When the band of the symmetric Mo-F stretch of F bonded to three Mo (one mode per cell) at the reacting site before the step WF5* → WF4* + F* (earlier: WF6 dissociates at its bond to F) on clean Mo(110) (computational cell 1.1 nm² in area) is calculated with r2SCAN+rVV10, the mean length of the stretching bonds is 2.182 Å and the Cartesian force constant between the bond's two atoms (along the bond) is 5.6 eV/Å².

When one impact of a neutral 5 eV H atom on rearranged form of amorphous Al2O3 with F (incident along the normal, aimed at a point 0.1 Å from the highest Al atom, on a line that passes 0.84 Å from F 1.3 Å above the top and 0.10 Å from Al at the top, slab at 0 K, depths below the host's highest atom, negative above it) is calculated with r2SCAN molecular dynamics (remark: one trajectory, not a mean; a learned potential made the glass), the gain in potential energy (at 12.2 fs) is 1.87 eV, the gain in potential energy (at 14.7 fs) is 0.57 eV, the gain in potential energy (at 19.2 fs) is 0.58 eV, the gain in potential energy (at 23.8 fs) is 0.98 eV, the gain in potential energy (at 26.1 fs) is 0.50 eV and the gain in potential energy (at 30.5 fs) is 0.23 eV.